homogeneous gas-phase protolytic reaction between Ta(CH3)3Cl2 and HCOOH producing Ta(HCOO)(CH3)2Cl2 and CH4 by r2SCAN-D4//ωB97X-D3(BJ) (remark: the same calculation in ωB97M-V missed its lab check on activation energies) → activation enthalpy ΔH‡ at 298 K for the singlet pathway from isolated reactants -5.6 kJ/mol
monoclinic Ga2O3, Li dopant on a Ga site next to a Ti dopant on a Ga site, charge state 0, total spin 1/2, Ga sites with CN = 4 (avg. Ga–O 1.84 Å) and CN = 6 (avg. 2.00 Å), point group ≈ C1 by PBEsol on HSE06 geometries → summed spin population Σρ(Ga) -0.02 electrons, summed spin population Σρ(Li) 0.00 electrons, summed spin population Σρ(O) 1.02 electrons, summed spin population Σρ(Ti) 0.00 electrons
the gas-phase dissociative electron attachment e⁻ + ScH(NMe2)2 → Sc(NMe2)2⁻ + H by r2SCAN-D4//ωB97X-D3(BJ) (remark: not checked against measurements) → Eth (thermochemical, 0 K) 2.66 eV
amorphous In-Ga-Zn-O (In:Ga:Zn = 3:1:1), O atom (bonded to 3 In; 2.92 Å from the defect) at interstitial H (charge -1; as a hydroxyl; nearest metals In at 2.7 Å, In at 2.7 Å, In at 2.7 Å, In at 2.8 Å and Ga at 3.1 Å) by r2SCAN meta-GGA (remark: such values missed their lab check; a learned potential made the glass; metals trap two of the electrons, and in HSE06 such forms are almost never as stable as charge +1; includes a lasting rearrangement of the glass) → oxygen-17 quadrupolar coupling C_Q 4.66 MHz, asymmetry parameter of the nuclear quadrupole interaction 0.24
hexagonal La2O3, Hf dopant on a La site next to a Hf dopant on a La site, +2 charge state, on the oxygen site with 4 lanthanum neighbors between 2.37 and 2.45 Å by r2SCAN meta-GGA → ⟨q_Bader⟩ over 2 O atoms at 1.4 Å from the defect centre -1.41 e, ⟨q_Bader⟩ over 2 O atoms at 2.5 Å from the defect centre -1.36 e, ⟨q_Bader⟩ over 2 O atoms at 2.8 Å from the defect centre -1.41 e, ⟨q_Bader⟩ over 4 O atoms at 3.4 Å from the defect centre -1.38 e, ⟨q_Bader⟩ over 2 O atoms at 5.2 Å from the defect centre -1.35 e, ⟨q_Bader⟩ over 2 La atoms at 5.6 Å from the defect centre 2.10 e
AlN (P6_3mc), Al primary knock-on atom (PKA), wurtzite phase, PKA bonded to 4 N, 192 atoms, T = 0 K, launched ~3° off [10-10] and 59° off the vector to a bonded neighbor, aimed to miss the N atom 3.6 Å ahead by 0.5 Å by r2SCAN molecular dynamics (remark: not checked against measurements; a lower window of damage may have been missed) → minimum recoil energy to leave any persistent lattice defect 93.0 eV, TDE for Frenkel pair production (PKA or any other atom) 93.0 eV
the aqueous oxidation of the Ge-Si bond of Ge(OSiH3)3-SiH3 (a cluster model of SiGe under its native oxide) by peracetic acid, 3 further explicit waters, etchant at 1 mol/L, an alternative to the lowest path found, multistep oxidation by ωB97M-V/SMD//B3LYP-D4 (remark: this method missed its lab check; ωB97M-V's barriers for Ge and SiGe are far above those from measured etch rates) → maximum Gibbs energy rise from the reactants or any minimum to a later transition state at 25 °C 73.4 kJ/mol
Mn in place of Ti paired with a vacancy of O at the head-to-tail 90° domain wall on (101) in tetragonal PbTiO3, charge 0, defect at (0.5, 0.5, 0.5) and (0.5, 0.5, 0) of the non-polar parent's cell, one defect per 89 Å² of wall by LDA on r2SCAN+rVV10 geometries (remark: not checked against measurements) → binding energy of the defect to the domain wall, positive for attraction 0.286 eV, absolute value of the defect energy difference between the two domains 0.073 eV
monoclinic HfO2 (P2_1/c), Ba dopant on a Hf site next to a Sn dopant on a Hf site, charge -1, spin 1/2, about C1 symmetry, nucleus: O with 1 Sn at 1.99 Å, 1 O at 2.04 Å, 2 Hf at 2.08 to 2.85 Å and 1 Ba at 2.48 Å, 2.04 Å from the atom with the most spin by r2SCAN on HSE06 geometries (remark: in a test radical the isotropic part was over 25% off the all-electron value) → Fermi contact hyperfine coupling a_iso of ¹⁷O -89.0 MHz, anisotropic ¹⁷O hyperfine coupling constant b (A∥ = a + 2b) -70.3 MHz
Mo segregant at the Ta-terminated Rh(111)/WC-type TaN(0001) coincidence interface, solute coverage 1 atom per 1.00 nm², 16:13 coincidence cell, 13.9° rotation, TaN strained 1.5% and 1.5% by DFT (PBEsol) (remark: the same calculation in r2SCAN missed its lab check; an idealized interface, with no sites tried inside the TaN; the conductor would break within itself first) → solute-induced change in the work of separation per solute atom in the Rice-Wang model, solute on the TaN side after fracture (negative = embrittling) 1.99 eV
Cu2O bulk phase (Pn-3m), etch reaction 1/2 Cu2O(s) + HCl(g) + 2 pyridine(g) → CuCl(py)2(g) + 0.5 H2O(g) (py = pyridine) by RPBE//r2SCAN+rVV10 (remark: only r2SCAN+rVV10 has a lab check's verdict) → total reaction energy per atom removed -0.86 eV
ScF3(100) at its sixfold site, ligand transfer F* + Si(CH3)4 → CH3* + SiF(CH3)3, which hands CH3 to a top Sc atom (originally bonded to 6 F), 1.62 nm² cell by RPBE//r2SCAN+rVV10 (remark: not checked against measurements) → adsorption energy E_ads prior to reaction, with negative values for exothermic adsorption -0.09 eV, ΔEr from isolated reactants to desorbed products 1.43 eV, energy change from the separated reactants to the products as adsorbed, desorption not included 1.63 eV, product desorption energy -0.21 eV, reaction energy from the separated reactants to the separated products, in the surface's lowest form found 1.04 eV
reaction CoH(PF3)4(g) + Si2H6(g) → CoSi2(s) + 4 PF3(g) + 7/2 H2(g) by ωB97M-V with measured sublimation enthalpies and rev-vdW-DF2's formation energy of the solid (remark: this method missed its lab check) → enthalpy of reaction at 298 K -1.10 eV
copper on the gallium site near the interface of a-Al2O3 on a-InGa3Zn2O8, at a depth of 0.4 Å in amorphous InGa3Zn2O8 from interface 1, 4-fold coordinated by O by HISS (remark: one site in one model; a metastable level in HSE06; includes a wider rearrangement of the stack) → (+1/0) charge transition level above the VBM of amorphous InGa3Zn2O8 1.73 eV
GaN, Ca dopant on a Ga site next to a P dopant on a N site, net magnetization 0 μB (q = +1), 1 μB (q = 0), metastable geometry for q = 0 by HSE06 hybrid DFT → mass-weighted displacement ΔQ between charge states +1 and 0 7.08 amu^½ Å, largest atom displacement on changing charge state, +1/0 0.65 Å
5-layer MoSe2 with stacking order AbA-CaC-AbA-BcB-CaC, anion positions in capital letters, lowest atomic plane first by DFT-LDA (remark: not checked against measurements) → E_VBM − E_vac (top side) -5.273 eV, CBM energy referenced to the top-surface vacuum level -4.496 eV